Calculated properties

When SiH2(NMe2)2 adsorbed on Si(111), with one H on each top Si atom (not dissociated, surface concentration 0.87E14 cm-2) is calculated with ωB97M-V//r²SCAN+rVV10 (remark: not checked against measurements), the E_slab+ads − E_slab − E_ads,free is -0.50 eV.

When the reaction O-Zr(NMe2)3* + N2H4 → O-Zr(NMe2)2(NHNH2)* + HNMe2 (co-reactant's ligand exchange; following O-H* + Zr(NMe2)4 → O-Zr(NMe2)3* + HNMe2; the grafted Zr is bonded to one O and one OH of the surface) on α-cristobalite SiO2(101) surface with 4.9 single silanol groups/nm² (simulation box cross-sectional area: 1.63 nm2) is calculated with r²SCAN+rVV10 (remark: the starting surface has a lower form), the E_HOMO − E_vac of the slab before the reaction step is -4.99 eV, the E_LUMO − E_vac of the slab before reaction is -1.19 eV and the change in the supercell dipole moment along the outward surface normal from the pre-reaction surface to the TS is 0.39 e Å.

We ran r²SCAN+rVV10//rev-vdW-DF2 on CH3 adsorbed on Si-terminated MnP-type RhSi(011) (axes b < a < c) precovered with 4.4 CH2CHCH2 per nm² (slab area 1.58 × 10⁻¹⁴ cm² per cell) (remark: the same calculation in rev-vdW-DF2 missed its lab check on clean surfaces; the layer rearranges into a higher form than its reference, and a lower one may exist) and found that its chemisorption or physisorption energy (negative if bound) is -1.88 eV and its shift in adsorption energy vs. the clean surface (positive if weaker) is 0.71 eV.

We ran PBEsol ΔSCF on r²SCAN+rVV10 geometries on an O atom (bonded to O, and to Ge of the surface) of intact adsorbed O2 on clean p(2×2)-reconstructed Si0.5Ge0.5(100) surface with asymmetric dimers (adsorption density 0.82 nm⁻²) (remark: one random arrangement of the alloy; at best metastable, as a reacted form is lower; less sure, as electrons probably drifted into a level that the hole pulls down) and found that its E_B(O 1s) (adsorbate-free surface E_vac = 0, calibrated to one experimental line) is 536.05 eV.

We ran r²SCAN on the 12 O atoms (those within 4 Å of the defect) at an O vacancy holding one H (charge +1; as H on metal; the missing O was bonded to 1 Ga and 3 Zn; nearest metals Zn at 1.7 Å, Zn at 2.0 Å, Ga at 2.1 Å, Zn at 2.9 Å and Ga at 3.4 Å) in amorphous Ga-Zn oxide (Ga:Zn = 1:1) (remark: not checked against measurements; a learned potential made the glass; without the cell's charged background, about 0.2 eV higher per unit of positive charge) and found that its site-averaged initial-state O 1s CLBE shift relative to the same sites without the defect is 0.13 eV.

We ran transition-state theory on rev-vdW-DF2//r²SCAN+rVV10 on the reaction C2H5* + H* → C2H6(g) (recombinative desorption) at two bonded surface atoms (Al-C2H5 and As-H) on otherwise bare AlAs(110) (slab model with a 1.36 nm² lateral cell) (remark: r2SCAN+rVV10 missed its lab check on barriers; a higher saddle may lie on the way) and found that its common logarithm of the reaction rate constant over the barrier (s⁻¹) at T = 400 °C is 4.2, its common logarithm of the reaction rate constant over the barrier (s⁻¹) at T = 550 °C is 5.8 and its common logarithm of the reaction rate constant over the barrier (s⁻¹) at T = 700 °C is 6.9.

We ran HSE06-D3(BJ)//r²SCAN+rVV10 on the etch step (*O)Si(OH)3 + H2O(g) → *OH + Si(OH)4(g) (H2O breaking the last Si-O back bond, with a neighbouring group of the surface as the proton's relay; once the site has reacted with 2 H2O) on NH2/OH/NH-terminated a-Si2N2O (1.7, 3.4 and 3.4 groups/nm², respectively) (initial coordination shell of the reacting Si: 4 O at 1.62, 1.63, 1.63 and 1.68 Å, scissile bond 1.68 Å, supercell area 1.18 nm²) (remark: one patch of a glass that a learned potential made; one site of one small amorphous model; the saddle covers only a later part of the step; the surface is metastable, as it has a lower form) and found that its computed HOMO–LUMO gap of the thin slab at the transition state, including surface states is 4.69 eV.

When TiSi2 (space group Cmcm, no. 63) (C49 structure, axes a < c < b, uniaxial tension along [001], other stresses relaxed) is calculated with RPBE, the tensile stress (true) at 1% extension is 2.45 GPa, the tensile stress (true) at 2.5% extension is 6.00 GPa, the tensile stress (true) at 5% extension is 11.4 GPa, the tensile stress (true) at 7.5% extension is 15.6 GPa, the tensile stress (true) at 10% extension is 18.4 GPa and the tensile stress (true) at 12.5% extension is 20.6 GPa.

We ran r²SCAN+rVV10 on rev-vdW-DF2 geometries on an ordered monolayer of the alcohol C8H18O (R-OH → RO* + ½ H2, R = octyl) on Au(111) (clean surface) (2-molecule cell, 3.92 molecules/nm²) (remark: not checked against measurements; without the herringbone reconstruction) and found that its monolayer formation energy per molecule from the uncoated substrate and the vapor (negative values favorable) is 0.24 eV and its substrate work function before coating is 5.30 eV.

We ran r²SCAN on Cl on As's site in zinc-blende GaAs (space group F-43m) (charge 0, C2v symmetry, atom: the defect's Cl, with 4 Ga as neighbours) and found that its Einstein frequency along the stiffest axis (all other atoms fixed) is 206 cm^-1, its middle principal Einstein frequency of the atom with the rest of the lattice held fixed is 174 cm^-1, its Einstein wavenumber along the softest principal axis (all other atoms fixed) is 84 cm^-1 and its Einstein frequency along the stiffest axis (all other atoms fixed, 64-site supercell, single k-point) is 212 cm^-1.

We ran transition-state theory on rev-vdW-DF2//r²SCAN+rVV10 on the etch step (*Ge)2(*GeH)Ge(SH) + HF(g) + H2O(g) → (*Ge)2(*GeH)GeF + H2O(g) + H2S(g) (HF replacing SH, with H2O as the proton's relay) on (2×1)-reconstructed Ge(100) with SH/H-capped dimers (one of each per dimer), every SH on the same side of the row (site atom Ge initially bonded to S (2.26 Å) and three Ge (2.45, 2.46, 2.50 Å), 1.28 nm² supercell) (remark: r2SCAN+rVV10 missed its lab check on barriers; the products lie above the transition state) and found that its log10 k_ads→TS (s⁻¹) at 25 °C, adsorbed state as reactant is -3.6, its log10 k_ads→TS (s⁻¹) at 250 °C, adsorbed state as reactant is 2.9 and its log10 k_ads→TS (s⁻¹) at 600 °C, adsorbed state as reactant is 6.3.

We ran r²SCAN on the Zn_Ga-F_i associate in hexagonal GaN (charge -1, Cs symmetry, local vibrational mode: the 3rd highest of 6, mostly of atoms other than the defect's F) (remark: may lie within the host's longitudinal optical band) and found that its harmonic wavenumber is 755 cm^-1.